Simulation summary

At the r²SCAN+D3(BJ) level, In substituting for Si (5-fold site) in Ca2Zn4GeSi3 (C222) (1 in 9) shows a substitution energy of 0.52 eV.
According to DFT-PBEsol, FeCo$_2$B (Pnma) has an energy of formation of -0.25 eV per atom.
At the DFT-PBEsol level, neutral Ag$_{Pd}$ (12-fold site) in Pd$_5$Ag$_2$Te (I4mm) (supercell size: 32 atoms) shows a density of states within about 0.4 eV of the Fermi level of 0.472 states/eV per atom.
According to vdW-DF-cx+SOC, the (110) surface of TiCrIrZn (F-43m) (4.3 Å film) has a net moment of 0.80 μB per atom.
At the DFT (r2SCAN) level, Al substituting for Ge (next to 1 Si and 3 Sn) in Sn7Ge2Si5 (R3m) (1 in 6) shows a lattice constant a of 4.260 Å, a lattice constant c of 73.95 Å, a mean distance from the doped site to its 4 nearest neighbours of 2.584 Å and a change in volume per atom of 0.105 %.
At the DFT-PBEsol level, neutral Va$_{V}$ in V$_2$W$_3$N$_5$ (P$\bar{6}$m2) (40-atom cell, chemical potentials of the pure elements) shows a defect formation energy of 3.44 eV.
At the r²SCAN+D3(BJ) level, SnGeSe4 (P2/m) shows a volume of 24.6 Å³ per atom.
According to TM, the InGaNAs (11$\bar{2}$0) surface (R3m) (t$_{film}$ = 9.3 Å) has a calculated band gap of 0.18 eV.
According to WC, ordered Sr$_{0.5}$Ca$_{0.5}$Ge$_2$O$_5$ (P1) (remark: doubtful: it includes the strain energy of another functional's geometry) has an energy of formation of -2.13 eV per atom.
At the DFT (r2SCAN) level, Sn$_6$PbGeSi$_4$ (C222) shows an energy of formation of 0.16 eV per atom.
According to hybrid DFT (HSE06), a nanosheet of In$_2$ZrSe$_3$ (P2$_1$/m) (1 layer thick) has an electron affinity of 3.81 eV.
According to rVV10, ordered In$_{0.375}$Ga$_{0.625}$Se$_{0.5}$S$_{0.5}$ (Pm) has a hole mass (harmonic mean over directions) of 0.164 m_e, a shear modulus (Hill average) of 16.47 GPa, a Young's modulus (Hill average) of 41.81 GPa and a Poisson's ratio (Hill average) of 0.269.
According to HISS+SOC, ordered In$_{0.75}$Ga$_{0.25}$Sb$_{0.25}$As$_{0.75}$ (Pm) has a volume of 29.3 Å³ per atom.
According to DFT (r2SCAN), Sr$_2$HfAlO$_6$ (Fm$\bar{3}$m) has a density of states within about 0.4 eV of the Fermi level of 0.504 states/eV per atom.
According to DFT (r2SCAN), Fe$_4$Zn$_3$ (I4/mmm) has a net moment of 1.49 μB per atom.
According to optPBE-vdW, the Ca$_3$PdNi (010) surface (P2$_1$/m) (t$_{film}$ = 6.2 Å) (remark: doubtful: it includes the strain energy of another functional's geometry) has a surface energy of 0.76 J/m².